Within r2SCAN-D4//ωB97X-D3(BJ), gas-phase negative ion formation via e⁻ + MoF3 → MoF2 + F⁻ (remark: not checked against measurements) is found to have an Eth (thermochemical, 0 K) of 2.19 eV.
the gas-phase dissociative ionization e⁻ + RhCp(NMe3) → RhCp + NMe3⁺ + 2 e⁻ was studied in ωB97M-V//ωB97X-D3(BJ) (remark: not checked against measurements), where its Eth (thermochemical, 0 K) equals 8.83 eV.
Within CCSD(T)//ωB97X-D3(BJ), e + CH2OH → H + HCHO+ + 2e (dissociative ionization, gas phase) (parent molecule: hydroxymethyl radical) (remark: not checked against measurements) is found to have an Eth (thermochemical, 0 K) of 12.06 eV.
Within B2GP-PLYP-D3(BJ)//ωB97X-D3(BJ), the dissociative (e,2e) reaction of gas-phase SnCl4 leading to neutral SnCl3 and the Cl⁺ ion (remark: not checked against measurements) is found to have an Eth (thermochemical, 0 K) of 16.37 eV.
Within B2GP-PLYP-D3(BJ)//ωB97X-D3(BJ), the gas-phase ion-pair formation e⁻ + GeCl2(NH3) → GeCl2⁻ + NH3⁺ + e⁻ (remark: not checked against measurements) is found to have an Eth (thermochemical, 0 K) of 9.48 eV.
Within B2GP-PLYP-D3(BJ)//ωB97X-D3(BJ), the gas-phase dissociative electron attachment e⁻ + TiCp(OH) → Ti(OH)⁻ + Cp (remark: not checked against measurements) is found to have an Eth (thermochemical, 0 K) of 3.93 eV.
Within PBE0-D3(BJ)//ωB97X-D3(BJ), the gas-phase dissociative ionization e⁻ + InMeBr → InBr + CH3⁺ + 2 e⁻ (remark: not checked against measurements) is found to have an Eth (thermochemical, 0 K) of 10.64 eV.
Within CCSD(T)//ωB97X-D3(BJ), the gas-phase dissociative ionization e⁻ + toluene → Ph + CH3⁺ + 2 e⁻ is found to have an Eth (thermochemical, 0 K) of 14.19 eV.
the electron-impact fragmentation of SnF(NH2) gas into the positive ion SnF⁺ and the negative ion NH2⁻ was studied in ωB97M-V//ωB97X-D3(BJ) (remark: not checked against measurements), where its Eth (thermochemical, 0 K) equals 9.89 eV.
Within r2SCAN-D4//ωB97X-D3(BJ), dissociative electron attachment to gas-phase TeF5 yielding TeF4⁻ + F (remark: not checked against measurements) is found to have an Eth (thermochemical, 0 K) of -0.16 eV.
Within PBE0-D3(BJ)//ωB97X-D3(BJ), the EI fragmentation PH2(SH) + e⁻ → [SH]⁺ + PH2 + 2e⁻ (gas phase) (remark: not checked against measurements) is found to have an Eth (thermochemical, 0 K) of 13.15 eV.
Within r2SCAN-D4//ωB97X-D3(BJ), the gas-phase dissociative electron attachment e⁻ + GeMe3(O2CH) → GeMe2(O2CH)⁻ (rearranged) + CH3 (remark: not checked against measurements) is found to have an Eth (thermochemical, 0 K) of 1.20 eV.
the gas-phase dissociative electron attachment e⁻ + In(vinyl) → In⁻ + C2H3 was studied in PBE0-D3(BJ)//ωB97X-D3(BJ) (remark: not checked against measurements; an atom's spin-orbit lowering may be too small), where its Eth (thermochemical, 0 K) equals 2.12 eV.
the gas-phase ion-pair formation e⁻ + ZrF4(C2H4) → ZrF4⁻ + C2H4⁺ + e⁻ was studied in B2GP-PLYP-D3(BJ)//ωB97X-D3(BJ) (remark: not checked against measurements), where its Eth (thermochemical, 0 K) equals 10.07 eV.
Within r2SCAN-D4//ωB97X-D3(BJ), the gas-phase dissociative electron attachment e⁻ + BMe(NEt2) → B(NEt2) + CH3⁻ (remark: not checked against measurements) is found to have an Eth (thermochemical, 0 K) of 3.21 eV.
Within r2SCAN-D4//ωB97X-D3(BJ), dissociative electron attachment to gas-phase SeO3 yielding SeO2⁻ + O (remark: not checked against measurements) is found to have an Eth (thermochemical, 0 K) of 0.30 eV.
the EI fragmentation W(CO)2(N2) + e⁻ → [CO]⁺ + W(CO)(N2) + 2e⁻ (gas phase) was studied in CCSD(T)//ωB97X-D3(BJ) (remark: not checked against measurements; some of this molecule's thresholds have a large triples correction; a ground state's spin is unsure), where its Eth (thermochemical, 0 K) equals 16.69 eV.
Within PBE0-D3(BJ)//ωB97X-D3(BJ), the gas-phase dissociative ionization e⁻ + InMe2(nPr) → InMe(nPr) + CH3⁺ + 2 e⁻ (remark: not checked against measurements) is found to have an Eth (thermochemical, 0 K) of 12.58 eV.
the gas-phase dissociative electron attachment e⁻ + WClBr3 → WClBr2 + Br⁻ was studied in PBE0-D3(BJ)//ωB97X-D3(BJ) (remark: not checked against measurements), where its Eth (thermochemical, 0 K) equals 0.03 eV.
Within PBE0-D3(BJ)//ωB97X-D3(BJ), dissociative electron capture by Pd(OAc) to form Pd + OAc⁻ in the gas phase (remark: not checked against measurements) is found to have an Eth (thermochemical, 0 K) of -0.22 eV.
the gas-phase ion-pair dissociation e⁻ + RhHCl2 → RhHCl⁺ (rearranged) + Cl⁻ + e⁻ was studied in CCSD(T)//ωB97X-D3(BJ) (remark: not checked against measurements; a ground state's spin is unsure), where its Eth (thermochemical, 0 K) equals 7.52 eV.
the dissociative (e,2e) reaction of gas-phase YI2 leading to neutral YI and the I⁺ ion was studied in ωB97M-V//ωB97X-D3(BJ) (remark: not checked against measurements; includes a large, rough spin-orbit shift), where its Eth (thermochemical, 0 K) equals 13.76 eV.
Within ωB97M-V//ωB97X-D3(BJ), the gas-phase ion-pair formation e⁻ + WMe5 → WMe4⁺ + CH3⁻ + e⁻ (remark: not checked against measurements) is found to have an Eth (thermochemical, 0 K) of 8.24 eV.
the gas-phase dissociative ionization e⁻ + H2CN → CH2 + N⁺ + 2 e⁻ (parent molecule: methaniminyl radical) was studied in r2SCAN-D4//ωB97X-D3(BJ) (remark: not checked against measurements), where its Eth (thermochemical, 0 K) equals 21.03 eV.